Calculated properties

Compound  Symmetry  System  Theory  Remark  Result
saddle point for the gas-phase BBr2I + HI → BBrI2 + HBr protonolysis reaction  -  on the singlet surface  ωB97X-D3(BJ)  -  imaginary frequency magnitude 886 cm-1; bromine–iodine interatomic distance for the additional bond joining the reactants 3.26 Å; Mayer bond order for the additional inter-reactant Br-I bond 0.13; net charge of the first reactant fragment from Hirshfeld population analysis -0.16 e
amorphous oxide of Ga and Zn in the atomic ratio 1:5  -  O atom (bonded to 1 Ga and 3 Zn; 2.58 Å from the defect) at an O vacancy holding two H (charge +2; as one H on metal and a hydroxyl; the missing O was bonded to 1 Ga and 3 Zn; nearest metals Ga at 1.8 Å, Zn at 1.9 Å, Zn at 2.5 Å, Ga at 3.2 Å and Zn at 3.2 Å)  r2SCAN  not checked against measurements; a learned potential made the glass; without the cell's charged background, about 0.2 eV higher per unit of positive charge; with the core hole its sign may differ  initial-state O 1s core-level shift (CLS) from the mean O binding energy in the defect-free film 0.87 eV; O 1s binding energy shift without final-state effects, relative to the same atom in the absence of the defect 0.69 eV
fluorinated MgO(111), with 13.1 bridging F per nm²  -  recoil ejection of Mg from the surface, kick along the outward normal to the Mg atom, which has 3 Mg-O and 3 Mg-F bonds to the surface and lies 0.96 Å below the highest atom, 0.91 nm² cell at 0 K, one trajectory after a recoil of 16.58 eV  r²SCAN molecular dynamics  -  E_kin,⊥ of the Mg atom at 37.94 fs 5.41 eV; E_kin,⊥ of the Mg atom at 45.22 fs 4.07 eV; E_kin,⊥ of the Mg atom at 55.34 fs 3.06 eV; E_kin,⊥ of the Mg atom at 66.87 fs 2.45 eV; E_kin,⊥ of the Mg atom at 77.29 fs 2.23 eV
Si(OH)3-Si(OH)3 + F⁻ in water, Si-Si bond cleavage (cluster model of silicon)  -  extra explicit waters: 3, etchant: 1 M, mechanism: associative  r²SCAN-D4/SMD//B3LYP-D4  this method missed its lab check; in ωB97M-V/SMD it lies below a neighboring minimum, so is no barrier from that side  ΔG‡ for H transfer via TS3 measured from the separated reactants at 25 °C 22.3 kJ/mol
(101) facet of SiO2 in the α-cristobalite phase capped with 4.9 F per nm²  -  C atom (in C6H18N3Zr; bonded to 3 H and N; one of 6 alike) of reacted Zr(NMe2)4 (split into C6H18FN3Zr (with F from the slab, on O and Si) and C2H6N (on Si)), adsorbed at an areal density of 0.61/nm²  r²SCAN ΔSCF on r²SCAN+rVV10 geometries  not checked against measurements; other products may be lower  C 1s core-level shift (CLS) vs. gas-phase Zr(NMe2)4 C bonded to 3 H and N, mean of 8 alike atoms 1.15 eV; initial-state part of the C 1s shift (relative to C bonded to 3 H and N in gaseous Zr(NMe2)4, a mean over 8 such atoms) 1.74 eV; screening contribution to the C 1s CLS vs. C bonded to 3 H and N in gas-phase tetrakis(dimethylamido)zirconium, mean of 8 such atoms -0.59 eV
cubic scandium(III) oxide  -  pair made of a F-for-O substitution and a N-for-O substitution (FO–NO), in the q = 0 charge state  r2SCAN  such values missed their lab check  O 1s E_B(defective) − E_B(pristine) in the initial-state picture for an atom 2.6 Å from the defect centre 0.04 eV; O 1s E_B(defective) − E_B(pristine) in the initial-state picture for an atom 2.7 Å from the defect centre 0.05 eV; O 1s E_B(defective) − E_B(pristine) in the initial-state picture for an atom 2.8 Å from the defect centre 0.04 eV; O 1s E_B(defective) − E_B(pristine) in the initial-state picture for an atom 2.9 Å from the defect centre -0.08 eV; O 1s E_B(defective) − E_B(pristine) in the initial-state picture for an atom 3.2 Å from the defect centre 0.04 eV; O 1s E_B(defective) − E_B(pristine) in the initial-state picture for an atom 3.4 Å from the defect centre 0.04 eV
monoclinic hafnium dioxide  No. 14  pair made of a Nb-for-Hf substitution and a missing O atom (NbHf–VO), charge -3, spin 1, on the O site with 3 Hf at a mean 2.08 Å, about C1 symmetry, nucleus: O with 2 Hf at 1.98 to 2.05 Å and 1 Nb at 2.17 Å, 2.17 Å from the atom with the most spin  HSE06  the ground state is unsure  principal component of A(¹⁷O) with the smallest absolute value 1.28 MHz; oxygen-17 hyperfine interaction tensor eigenvalue with the middle absolute value 3.00 MHz; ¹⁷O HFC principal value A_ii (greatest in magnitude) 5.10 MHz; core spin-polarisation contribution to A_iso(¹⁷O) 0.52 MHz
In-Ga-Zn oxide (amorphous, 2:1:1 metal atomic ratio)  -  O atom (of a hydroxyl; neighbours Zn at 2.10 Å (which has 4 O), In at 2.21 Å (5 O), In at 2.28 Å (5 O); H at 1.007 Å; 1.01 Å from the defect) at interstitial H (charge +1; as a hydroxyl; nearest metals Ga at 2.5 Å, Zn at 2.6 Å, In at 2.7 Å, Zn at 2.8 Å and In at 3.0 Å)  LAK with a full core hole on r²SCAN geometries  such values missed their lab check; a learned potential made the glass; includes a lasting rearrangement of the glass  O K-edge absorption onset shift relative to the same atom without the defect 1.07 eV; shift in the center of gravity of the O K-edge absorption relative to the same atom without the defect 1.05 eV
BH3 adsorbed on Mo(321) precovered with 1.8 acac per nm²  -  1.67 nm² cell, acac: acetylacetonate  optB88-vdW//rev-vdW-DF2  the same calculation in rev-vdW-DF2 missed its lab check on clean surfaces; the layer has a lower arrangement that the search missed; the clean surface's cell may differ in width  ΔE_ads relative to the clean surface (positive = weaker adsorption) -0.14 eV
interstitial H in amorphous In-W oxide (In:W = 14:1)  -  156-atom sample no. 4  r²SCAN + transition-state theory  a learned potential made the glass; not checked against measurements  H/D diffusivity ratio, D_H/D_D, at 100 °C 1.8; H/D diffusivity ratio, D_H/D_D, at 200 °C 1.6; H/D diffusivity ratio, D_H/D_D, at 300 °C 1.4; H/D diffusivity ratio, D_H/D_D, at 400 °C 1.4
OsAl  No. 221  V_Al–Ar complex, Ar coordination: 7 Al + 4 Os, one Os atom shifted from Os site to Al site  r2SCAN  -  closest Ar-Al contact 2.45 Å; closest Ar-Os contact 2.83 Å; off-center displacement of Ar from the vacancy at the nearest ideal Os site 0.46 Å
non-crystalline Cu2Al3  -  formed by rapid cooling of the melt  PBEsol  a learned potential made the glass  representative Cu-to-nearest-Cu distance 2.52 Å; typical d(Cu–nearest Al) 2.46 Å; representative Al-to-nearest-Al distance 2.71 Å
reactant complex of the gas-phase oxidative addition Ru(Me-amd)2(CO) + SiH2Cl2 → Ru(Me-amd)2(SiH2Cl)Cl(CO)  -  singlet; Me-amd: N,N'-dimethylacetamidinate  r²SCAN-D4//ωB97X-D3(BJ)  not checked against measurements  H(298 K) − ΣH(free reactants, 298 K) -136.8 kJ/mol
interstitial H near the interface of SiO2 on Si0.75Ge0.25(001) strained to Si  -  0.6 Å into the amorphous SiO2 from interface 1, bonded to 1 Si at charge +1, bonded to 1 Si at charge -1  HSE06  one site in one model; includes a wider rearrangement of the stack; its rebonding leaves an atom further out short of a bond; this method missed its lab check; includes rebonding  Franck–Condon (vertical) charge transition level, 0 → +1, above the Si0.75Ge0.25 valence band edge 0.11 eV; relaxation energy after the vertical transition from charge 0 to +1 0.53 eV; mass-weighted displacement ΔQ between charge states +1 and 0 4.0 amu^½ Å
In-Ga-Zn oxide (amorphous, 2:1:3 metal atomic ratio)  -  Zn atom (bonded to 4 O; 3.07 Å from the defect) at an O vacancy holding one H (charge +1; as H on metal; the missing O was bonded to 1 In, 1 Ga and 1 Zn; nearest metals Zn at 1.9 Å, In at 2.2 Å, In at 3.0 Å, Zn at 3.1 Å and Zn at 3.1 Å)  HSE06 on r²SCAN geometries  such values missed their lab check; a learned potential made the glass; includes a lasting rearrangement of the glass; the sign means little, as η is near 1  ⁶⁷Zn C_Q -20.0 MHz
otherwise bare GaSb(110)  -  reaction AsH3(g) + Cl* → AsH2* + HCl(g) (exchange with a surface group; the molecule's H atom bonds to the surface group's Cl atom, and the rest of the molecule stays on the surface) at a surface Ga atom, adjacent Sb-H group, surface supercell of 1.58 nm²  ωB97M-V//r²SCAN+rVV10  not checked against measurements  E_a from the adsorbed state 0.85 eV; transition state energy with respect to the isolated reactants 0.01 eV; activation energy of the reverse reaction starting from the adsorbed products -0.05 eV; ΔE‡_overall, largest rise from any state to a subsequent one, desorption step included 1.38 eV